Simulation summary

Calculations on AlB2-type CrB2 (space group P6/mmm) (-1.5% biaxial strain in the (0001) plane) with BEEF-vdW (remark: without LO-TO splitting) yield a highest optical phonon frequency at Γ of 982 1/cm. Calculations on orthorhombic CaVO$_3$ with hybrid DFT (HSE06) yield a DOS within ~0.4 eV of E$_F$ of 0.288 states/eV per atom.